crystal, space group, case, functional, electron work function [eV]
Fe3CoPdNi, Amm2, "(010) surface, 7.3 Å film", GGA-PBEsol, 4.68
TiTaRu2, P4/mmm, "(110) slab, film thickness 6.5 Å", GGA-PBEsol, 4.67